| compound | space group | functional | remark | result |
|---|---|---|---|---|
| V-Bi compound V₂Bi | No. 139 | DFT-r2SCAN | - | highest magnetic moment on any atom 1.58 Bohr magnetons; μ_0M_s 0.00 T; absolute value of the spin polarization at E_F 0.00 % |
| Ag1 Cd3 Gd1 Hg7 Se8 Te4 | No. 1 | r2SCAN+rVV10 | the magnetic order is undecided | highest magnetic moment on any atom 7.00 Bohr magnetons; μ_0M_s 0.11 T; lowest energy among non-FM spin configurations, referenced to FM 0.0 meV per magnetic atom |